Computed values

With PBE0-D3(BJ)//ωB97X-D3(BJ), we obtain for the gas-phase dissociative electron attachment e⁻ + Zr(vinyl)4 → Zr(vinyl)3 + C2H3⁻ (remark: not checked against measurements) a thermodynamic threshold (T = 0 K) of 2.57 eV.

With CCSD(T)//PBE0-D3(BJ), we obtain for the gas-phase reaction VCp2 + H2O → VCp(OH) + CpH (remark: not checked against measurements) a 298 K reaction enthalpy of 122.1 kJ mol⁻¹.